{"compound": "tetragonal LaAuSb₂", "space_group": "P4/nmm", "method": "revPBE", "formation energy from the elements [eV/atom]": -0.8}